Calculated properties

[DFT (r2SCAN)] cubic Pt2MnGa (space group Fm-3m, no. 225), on the lattice of Ni2MnGa: average nearest-neighbor distance ⟨dNN⟩ = 2.499 Å, ⟨d⟩ from the Pt site to its 8 NNs = 2.499 Å